Q: What does MS1 give for RuCoAl2 [Fm-3m]?
A: The density of states within about 0.2 eV of the Fermi level is 0.300 states/eV per atom and the mean Fermi velocity is 7.578 10⁵ m/s.